| Formula | Case | Method | Remark | Reaction energy of ligand uptake [eV] |
|---|---|---|---|---|
| F-terminated m-HfO2(-111) (18.3 F nm⁻²) | reaction Hf(CF3COO)3* + F* + CF3COOH(g) → Hf(CF3COO)4* + HF(g) at a top Hf atom (originally bonded to 6 F; already out on the surface, 6.3 Å from its lattice site), for a reconstructed variant of the surface, lateral cell area 1.31 nm² | HSE06-D3(BJ)//r2SCAN+rVV10 | not checked against measurements; crowded by its periodic images; includes a rearrangement of the surface; the surface has many rebuilt forms, and lower ones may exist; the surface is metastable, as it has a lower form | -0.36 |
| HfF4 (-111) | reaction Hf(NMe2)* + F* + HNMe2(g) → Hf(NMe2)2* + HF(g) at a top Hf atom (originally bonded to 6 F), lateral cell area of 1.78 nm² | RPBE//r2SCAN+rVV10 | not checked against measurements; a state may be metastable | 1.31 |
| GaN(0001) with Cl:Ga(top) = 3:4 | reaction GaH* + Cl* + H2(g) → GaH2* + HCl(g) at a top Ga atom (originally bonded to 3 N and 2 Cl), lateral cell area of 1.05 nm² | ωB97M-V//r2SCAN+rVV10 | not checked against measurements; a state may be metastable; the polar slab has an unscreened field | 4.21 |
| (01-12) GaF3 at the fivefold site | reaction Ga* + F* + CF3COOH(g) → Ga(CF3COO)* + HF(g) at a top Ga atom (originally bonded to 5 F), lateral cell area of 2.01 nm² | RPBE//r2SCAN+rVV10 | not checked against measurements | -0.31 |
| alpha-AlF3 (01-12), 6-fold coordinated site | reaction Al* + F* + C2H6(g) → Al(C2H5)* + HF(g) at a top Al atom (originally bonded to 6 F), lateral cell area of 1.92 nm² | rev-vdW-DF2//r2SCAN+rVV10 | not checked against measurements | 2.05 |
| SnF4(001) | reaction Sn* + F* + NH3(g) → Sn(NH2)* + HF(g) at a top Sn atom (originally bonded to 6 F), 1.65 nm² cell | rev-vdW-DF2//r2SCAN+rVV10 | not checked against measurements | -0.03 |
| β-ZrF4(100) with one additional formula unit of ZrF4 | reaction Zr* + F* + Hdmae(g) → Zr(dmae)* + HF(g) (dmae = 2-dimethylaminoethoxide) at the added Zr atom (originally bonded to 6 F), lateral cell area of 1.54 nm² | r2SCAN+rVV10 | not checked against measurements | -1.13 |
| fluorinated bixbyite Y2O3(111), with 3.1 F per nm² | reaction Y* + F* + HI(g) → YI* + HF(g) at a top Y atom (originally bonded to 3 O and 3 F), 1.94 nm² cell | ωB97M-V//r2SCAN+rVV10 | not checked against measurements; a state may be metastable | 0.04 |